- ordered SrZn$_{0.75}$Hg$_{0.25}$As (P1): MACE-MPA-0 (machine-learned potential) bulk modulus B 40 GPa
- Ba2NbS2Se2 (I4/mmm): hybrid DFT (HSE06) calculated energy band gap 0.00 eV